DFT results

Calculations on Sn substituting for Co at the Σ11 (113)[1-10] symmetric tilt grain boundary in fluorite CoSi2 (2.13 solute atoms per nm²) with r2SCAN meta-GGA yield a shortest Sn–Si interatomic distance of 2.54 Å, a shortest Sn–Co interatomic distance of 2.70 Å and an increase in normal expansion over the pure, solute-free grain boundary of 0.33 Å.